Computed values

At the vdW-DF2 level, trigonal NaLiMgSe$_2$ (No. 156) shows a theoretical band-gap energy of 2.0 eV. According to LDA (VWN)+SOC, tetragonal MoNi$_2$Al (No. 123) (+4.5% shear strain between [110] and [001]) has a N(E) within ~0.2 eV of E$_F$ of 0.774 states/eV per atom and an average band velocity magnitude at E$_F$ of 3.800 10⁵ m/s.